r²SCAN gives a random alloy of Al1.5As0.5O3 (space group R-3c) (remark: The cell didn't keep the structure that is given, since its atoms moved up to 2.2 Å from their sites, so its values are those of a distorted form) a formation energy per atom of -2.61 eV atom⁻¹.
r²SCAN gives a (001) slab of orthorhombic Np (outermost layer Np, subsurface Np and Np) a mean in-plane tensile surface stress of 3.2 N/m.